{"formula": "Al₂As₆Ga₅InP₂", "sg": "Fmm2, orthorhombic", "xc": "r²SCAN", "V/N [Å3/atom]": 22.8}
{"formula": "C₃H₃N₇S₃", "sg": "P1̄, triclinic", "case": "under 4.5 GPa pressure", "xc": "PBEsol+D3", "directional harmonic mean hole mass ⟨1/mh*⟩⁻¹ [m_0]": 2.067}
{"formula": "As₄HfPd₄Zr₂", "sg": "Pm, monoclinic", "xc": "SevenNet-l3i5 (machine-learned potential)", "V/N [Å3/atom]": 18.5}
{"formula": "As₂PTa₂", "sg": "Cm, monoclinic", "xc": "PBEsol", "V/N [Å3/atom]": 17.8}
{"formula": "Cd2Mg3S3Se2", "sg": "Imm2", "case": "+1.6% biaxial strain in the (010) plane", "xc": "optB88-vdW", "calculated band gap Eg [eV]": 1.93}
{"formula": "Ga₂MgRh₄Zn", "sg": "I4̄m2, tetragonal", "xc": "PET-OMat-S (machine-learned potential)", "V/N [Å3/atom]": 14.1}
{"formula": "Mn2Ir5Rh5", "sg": "Pmmm", "case": "+4.5% shear strain between [010] and [100]", "xc": "vdW-DF-C09", "calculated band gap Eg [eV]": 0.00}
{"formula": "Co₂CuSc₄", "sg": "R3̄m, rhombohedral", "xc": "MACE-MPA-0 (machine-learned potential)", "shear modulus (VRH average) [GPa]": 26.27, "Young's modulus (Voigt–Reuss–Hill average) [GPa]": 71.21, "C11 [GPa]": 119.1, "C12 [GPa]": 69.03, "C13 [GPa]": 68.52, "C33 [GPa]": 94.28}
{"formula": "Ag₄Au₃Sr₂", "sg": "Fmmm, orthorhombic", "case": "uniaxial [001] strain of -1.5%", "xc": "r2SCAN+SOC", "density of states within about 0.2 eV of the Fermi energy [states/eV per atom]": 0.337}
{"formula": "BaScTi2O6", "sg": "P4/mmm", "xc": "rSCAN", "net magnetic moment μ [μ_B/atom]": 0.05}
{"formula": "Cd₄Se₃Sn₂Te₃", "sg": "Cm, monoclinic", "xc": "r²SCAN", "calculated direct gap Eg,dir [eV]": 1.085}
{"formula": "CoCu₄Ti₃", "sg": "P4mm, tetragonal", "xc": "r²SCAN", "V/N [Å3/atom]": 13.1}
{"formula": "Ga₂Ru", "sg": "P4/mmm, tetragonal", "xc": "r2SCAN+SOC", "density of states within about 0.4 eV of the Fermi energy [states/eV per atom]": 0.364}
{"formula": "Cr3Mo3Sn2", "sg": "R-3", "case": "on the lattice of V3Mo3Sn2", "xc": "r²SCAN", "mean nearest-neighbor separation [Å]": 2.546, "mean Cr-site bond distance (CN = 14) [Å]": 2.902}
{"formula": "AsGeHNa₂", "sg": "P2₁/m, monoclinic", "xc": "r2SCAN+rVV10", "directional harmonic mean hole mass ⟨1/mh*⟩⁻¹ [m_0]": 0.502}
{"formula": "Fe₄ReY", "sg": "F4̄3m, cubic", "xc": "MACE-MPA-0 (machine-learned potential)", "V/N [Å3/atom]": 14.2}
{"formula": "Ga₂S₂Se₃", "sg": "Cm, monoclinic", "xc": "r²SCAN", "shear modulus (VRH average) [GPa]": 24.02, "Young's modulus (Voigt–Reuss–Hill average) [GPa]": 54.20, "Hill-averaged Poisson ratio": 0.128, "longitudinal sound velocity vl (polycrystalline) [km/s]": 3.588, "vt (polycrystal) [km/s]": 2.344}
{"formula": "Co₄FePd₄", "sg": "C2/m, monoclinic", "xc": "PBEsol", "remark": "without LO-TO splitting", "highest-frequency Γ mode without LO–TO splitting [cm^-1]": 256}
{"formula": "La₄PdPtZn₂", "sg": "Pmm2, orthorhombic", "case": "in the unit cell of La₄PtNi₂Pd", "xc": "HSE12s", "calculated band gap Eg [eV]": 0.00}
{"formula": "Mo₃Ta₄", "sg": "P6/mmm, hexagonal", "xc": "r2SCAN-L", "V/N [Å3/atom]": 17.6}
{"formula": "Li12As2BiP", "sg": "Imm2", "case": "-1.2% uniaxial strain along [010]", "xc": "PBEsol", "electron effective mass m* [m_0]": 0.28}
{"formula": "Mn₄ScTa", "sg": "P4/mmm, tetragonal", "xc": "OFR2", "remark": "doubtful", "net magnetic moment μ [μ_B/atom]": 0.57}
{"formula": "AsC₂Mn₄Ni", "sg": "P6̄m2, hexagonal", "case": "(112̄0) biaxial strain, ε = +1.6%", "xc": "HISS", "net magnetic moment μ [μ_B/atom]": 1.59}
{"formula": "C₃H₉ISn", "sg": "P2₁/m, monoclinic", "case": "under 3 GPa pressure", "xc": "r2SCAN+D3(BJ)", "remark": "doubtful", "distance from iodine to the furthest atom in its first coordination sphere [Å]": 3.150}